| compound | space group | system | method | Seebeck coefficient with 10²⁰ electrons per cm³ at 900 K, with scattering in proportion to the density of states [μV/K] | Seebeck coefficient with 10²⁰ holes per cm³ at 900 K, with scattering in proportion to the density of states [μV/K] |
|---|---|---|---|---|---|
| Zn2MgTe3 | #44 | temperature: 900, bands: hse06, doping: 20 | Boltzmann transport with scattering in proportion to the density of states (r2SCAN's bands fitted to HSE06's, with spin-orbit coupling) | -4 | 183 |